First-principles data

Task: estimate the HSE06 hybrid DFT result for Fe on Ga's site in wurtzite GaN [P63mc] (in its lowest form at each charge) (remark: not checked against measurements).
Answer: lowest principal value of the elastic dipole (positive if it expands the crystal) (charge 0) 0.9 eV, middle principal value of the elastic dipole (positive if it expands the crystal) (charge 0) 1.3 eV and highest principal value of the elastic dipole (positive if it expands the crystal) (charge 0) 1.3 eV

Q: What does HSE06 on r2SCAN+rVV10 geometries give for HfO2 with the monoclinic P21/c structure and dual cation substitution by Y (3.12%) and Nb (3.12%) (stress-free, one quasi-random Hf30YNbO64 cell) (remark: not checked against measurements)?
A: The energy relative to the polar Pca21 phase is -65.1 meV per formula unit.

Task: estimate the optB88-vdW//rev-vdW-DF2 result for the reaction Ta(C2H4)F4* → TaF4* + C2H4* on Al-terminated Al3Ta(110) (remark: the same calculation in rev-vdW-DF2 missed its lab check).
Answer: activation barrier from the adsorbed reactant 0.85 eV

Task: estimate the r2SCAN meta-GGA result for an O atom (bonded to 2 In and 1 Ga at 1.81 to 2.10 Å) in amorphous-phase InGaZnO4 (defect-free, quenched sample 8) (remark: such values missed their lab check; a learned potential made the glass).
Answer: quadrupole coupling C_Q of ¹⁷O 5.67 MHz and field-gradient asymmetry η 0.52

Q: What does DFT-LDA give for HfO2:La (Pca2₁, 6.25% cation-site substitution, 1.56% of O sites vacant for charge balance) ((111) film at -1% biaxial strain, one quasi-random Hf30La2O63 cell) (remark: not checked against measurements)?
A: The calculated band gap (counting any defect levels) is 3.46 eV.

Q: What does HSE06-D3(BJ)//r2SCAN+rVV10 with a CCSD(T) cluster correction give for the etch step (*O)3Si(CH3) + HF(g) → (*O)2SiF(CH3) + *OH (HF breaking the Si-O back bond) on amorphous SiO2 functionalized with Si-CH3 at 4.1 groups per nm² (at the Si that starts bonded to O at 1.62, O at 1.64, O at 1.67 and C at 1.85 Å, whose 1.62 Å bond breaks, 1.45 nm² cell) (remark: not checked against measurements; may include the release of crowding strain; one patch of a glass that a learned potential made; one site of one small amorphous model)?
A: The reaction energy (from the separated reactants to the product) is -0.07 eV.

Q: What does ωB97X-D3(BJ) give for gaseous NF2Br (name: bromodifluoroamine)?
A: The harmonic wavenumber (mode 1 of 6 in ascending order) is 314 cm-1, the harmonic wavenumber (mode 2 of 6 in ascending order) is 326 cm-1, the harmonic wavenumber (mode 3 of 6 in ascending order) is 575 cm-1, the harmonic wavenumber (mode 4 of 6 in ascending order) is 685 cm-1, the harmonic wavenumber (mode 5 of 6 in ascending order) is 932 cm-1 and the harmonic wavenumber (mode 6 of 6 in ascending order) is 1018 cm-1.

Q: What does ωB97X-D3(BJ) give for the reactant complex of the gas-phase reaction MoOF4 + cyclo[OSiH2OSiH2OSiH2] → MoO(OSiH2OSiH2OSiH2F)F3 (singlet; second reactant: a molecular model of a siloxane ring of three Si; surface modeled: silica)?
A: The Si-F distance (bond that the reaction forms) is 2.79 Å and the Si-F Mayer bond order (bond that the reaction forms) is 0.03.

Task: estimate the DFT-LDA result for (Mg, Zr)-codoped w-AlN with Mg on 8.33% and Zr on 8.33% of cation sites ((0001) film at 0% biaxial strain, one quasi-random Al40Mg4Zr4N48 cell) (remark: not checked against measurements).
Answer: static permittivity perpendicular to c (at fixed strain) 8.95 and static permittivity along c (at fixed strain) 11.68

Q: What does r2SCAN+rVV10 give for TaF5 on clean Mo(110) (coverage 0.89 per nm², intact) (remark: partly dissociated, with a bond stretched by over 18%)?
A: The net Bader charge on the adsorbate is -1.28 e and the work function change on adsorption is 0.24 eV.

Task: estimate the LAK on r2SCAN geometries result for a Zn atom (neighbours O at 1.96, 1.96, 2.02 and 2.06 Å; nearest metal Zn at 2.79 Å; 4.03 Å from the defect) at an O vacancy (charge +1; the missing O was bonded to 2 Ga and 1 Zn; nearest metals Zn at 1.8 Å, Ga at 1.9 Å, Ga at 2.3 Å, Zn at 2.8 Å and Ga at 3.4 Å) in amorphous GaZnO_x (Ga/Zn = 1/2) (remark: not checked against measurements; a learned potential made the glass; it may ionize in a larger cell; the isotropic part lacks core polarization; this form is never the stable one in HSE06).
Answer: isotropic ⁶⁷Zn hyperfine coupling 19.2 MHz, principal ⁶⁷Zn hyperfine value (smallest in size) 17.9 MHz, principal ⁶⁷Zn hyperfine value (middle in size) 18.9 MHz and principal ⁶⁷Zn hyperfine value (largest in size) 20.7 MHz

Q: What does HSE06 on r2SCAN geometries give for InP (space group F-43m) doped with 6.1×10²⁰ cm⁻³ Cd occupying 3.12% of the In sublattice (periodic array of neutral dopants, at the undoped r2SCAN+rVV10 lattice, no spin-orbit coupling) (remark: not checked against measurements)?
A: The Fermi level below the valence band edge is 0.178 eV and the Fermi level below the conduction band edge is 1.536 eV.